Calculations on an O atom (bonded to 2 In and 1 Zn at 2.05 to 2.14 Å) in a-InGaZnO4 obtained at a quenching rate of 270 K ps⁻¹ (no defects, quench #4) with HSE06 on r²SCAN geometries (remark: such values missed their lab check; a learned potential made the glass) yield a nuclear quadrupole coupling constant C_Q of ¹⁷O of 4.97 MHz.